First-principles data

Q: What does r²SCAN+rVV10 give for a Pca2_1 Hf$_{0.5}$Zr$_{0.5}$O$_{2}$ (111) slab in vacuum (5 cation layers) (5 H$_{2}$O adsorbed for every 45 Å² of each face, alternately stacked Hf and Zr planes, polar direction parallel to c) (remark: not checked against measurements; some molecules are loosely bound and turn easily; sensitive to the arrangement of H; the k-mesh can miss a band edge)?
A: The ionization energy (IE) of the surface toward which the polarization points is 4.01 eV, the ionisation energy at the polarisation's negative face is 6.61 eV, the electron affinity E$_{vac}$ − E$_{C}$ on the side with positive bound polarization charge is 0.68 eV, the electron affinity E$_{vac}$ − E$_{C}$ on the side with negative bound polarization charge is 3.28 eV and the theoretical E$_{g}$ (counting any surface states) is 3.33 eV.

Q: What does one-shot HSE06 on r²SCAN+rVV10 orbitals and geometries give for a freestanding anatase (I41/amd) TiO$_{2}$ (112) slab with 6 cation layers (29 Å² surface cell with 1 O chemisorbed on each side of the slab in a peroxide configuration) (remark: not checked against measurements; the k-mesh can miss a band edge)?
A: The two-surface average ionization energy (IE) is 8.82 eV.